Formula  Symmetry  Functional  Remark  Result
tetragonal GePd2Ti  I4/mmm, tetragonal  r²SCAN  -  average net Bader charge per Pd atom -0.56 e; average net Bader charge per Ti atom 1.48 e; average net Bader charge per Ge atom -0.35 e
trigonal LaO8P2Y  P-3m1, trigonal  r²SCAN  -  lanthanum electric field gradient (Vzz) -19.9 ×10²¹ V/m²; EFG asymmetry parameter η at the La site 0.00; abs(CQ) for La 99.3 MHz; highest pure quadrupole resonance frequency of lanthanum 21.3 MHz; yttrium electric field gradient (Vzz) -12.6 ×10²¹ V/m²; EFG asymmetry parameter η at the Y site 0.00
orthorhombic InMgNbZn  Pmmm, orthorhombic  r²SCAN  -  per-atom electron population of the occupied In(5p) states 2.8; In 5p-band center vs. EF (occupied states) -3.24 eV
CdP4O11  P-1  r²SCAN  -  ⟨V_Bader⟩(Cd) 14.4 Å³; ⟨V_Bader⟩(P) 2.9 Å³; ⟨V_Bader⟩(O) 16.9 Å³
Ni2Cu  Immm  r²SCAN  -  net magnetization 0.42 μB/atom
La2Au3  Cmcm  r²SCAN  metallic, and in good metals electrons carry most of the heat  B/G ratio 5.76; vl 2.84 km s⁻¹; transverse elastic wave velocity vt 1.07 km s⁻¹; mean sound speed 1.21 km s⁻¹; TD 122 K; glass limit of κ_lat 0.32 W/m-K
monoclinic PuS6Sc2Tl3  C2/m, monoclinic  r²SCAN  -  CBM effective mass 22.00 mₑ
triclinic C18H26N4O10S2  P-1, triclinic  r²SCAN+rVV10  -  per-atom electron population of the occupied C(2p) states 2.8; occupied C 2p band center relative to the valence band maximum -4.96 eV; per-atom electron population of the occupied H(1s) states 0.6; occupied H 1s band center relative to the valence band maximum -6.42 eV; per-atom electron population of the occupied O(2p) states 4.9; occupied O 2p band center relative to the valence band maximum -3.89 eV